PbSn2ZnTe4 in P4mm | PBEsol | E_f: -0.22 eV per atom